Task: estimate the r2SCAN meta-GGA result for a Zn atom (bonded to 4 O; 3.49 Å from the defect) at interstitial H (charge +1; as a hydroxyl; nearest metals Ga at 2.4 Å, Zn at 2.5 Å, Ga at 2.7 Å, Ga at 3.4 Å and Zn at 3.5 Å) in low-density amorphous InGaZnO₄ (5.24 g/cm³) (remark: such values missed their lab check; a learned potential made the glass).
Answer: ⁶⁷Zn NQCC (C_Q) -27.3 MHz and electric-field-gradient (EFG) asymmetry η 0.36